DFT results

RPBE//rev-vdW-DF2 run on CH3CHOH adsorbed on O-precovered Ru(0001) with 9.8 O atoms per nm², 1.02 nm² cell (remark: the same calculation in rev-vdW-DF2 missed its lab check on clean surfaces) finished: formation energy (against CH4(g), H2O(g) and H2(g)) = 2.85 eV, change in adsorption energy from the clean surface (positive if weaker) = 0.39 eV
HISS run on Al vacancy close to the SiO2/Al0.25Ga0.75N interface for the two polar orientations of Al0.25Ga0.75N, 3.1 Å into the Al0.25Ga0.75N from interface 1, the metal face, (0001), of Al0.25Ga0.75N against SiO2, at a site bonded to 4 N, Fermi level at the VBM of Al0.25Ga0.75N, against fcc Al (remark: one site in one model; a hybrid's energy for a metal is a doubtful reference; not checked against measurements) finished: formation energy (charge 0) = 9.14 eV, formation energy (charge -1) = 10.87 eV
RPBE//rev-vdW-DF2 run on SiF adsorbed on Si-terminated tetragonal WSi2(112) precovered with 16.9 Si per nm², 1.24 nm² cell (remark: the same calculation in rev-vdW-DF2 missed its lab check on clean surfaces; the surface itself rearranges; the layer rearranges into a lower form than its reference) finished: formation energy (against HF(g), SiH4(g) and H2(g)) = -1.50 eV, change in adsorption energy from the clean surface (positive if weaker) = -0.64 eV
optB88-vdW//rev-vdW-DF2 run on COOH* on Ir(111) at an EtCp precoverage of 1.9 nm⁻², 1.61 nm² cell (remark: the same calculation in rev-vdW-DF2 missed its lab check on clean surfaces) finished: formation energy (against H2O(g), CH4(g) and H2(g)) = 0.96 eV
rev-vdW-DF2 run on SiH3SiHSiH3(ads) on (Ni,Si)-terminated NiSi(111) with PF3(ads) already present at 2.6 nm⁻², 1.16 nm² cell (remark: this method missed its lab check on clean surfaces) finished: formation energy (against SiH4(g) and H2(g)) = -0.87 eV, change in adsorption energy from the clean surface (positive if weaker) = 0.29 eV
HSE06 hybrid DFT run on interstitial O near the interface of amorphous HfO2 on amorphous Al2O3, 4.4 Å into the amorphous HfO2 from interface 2, bonded to 1 Hf + 2 O at charge +2, bonded to 3 Hf at charge -2, Fermi level at the VBM of amorphous HfO2, against O2 molecules (remark: one site in one model; not checked against measurements) finished: formation energy (charge +2) = 0.25 eV, formation energy (charge +1) = 0.19 eV, formation energy (charge 0) = 0.90 eV